Simulation summary

r2SCAN gives an In atom (bonded to 6 O; 2.80 Å from the defect) at interstitial H (charge -1; as a hydroxyl; nearest metals In at 2.5 Å, Zn at 2.5 Å, In at 2.8 Å, Ga at 2.9 Å and In at 3.0 Å) in low-density non-crystalline InGaZnO4 (mass density 4.75 g/cm³) (remark: not checked against measurements; a learned potential made the glass; metals trap two of the electrons, and in HSE06 such forms are almost never as stable as charge +1; without the cell's charged background, about 0.2 eV higher per unit of positive charge; with the core hole its sign may differ) an initial-state contribution to the In 1s binding energy shift from the average over In atoms in the defect-free film of -0.15 eV and a defect-induced initial-state shift in the In 1s binding energy of the same atom of 0.12 eV.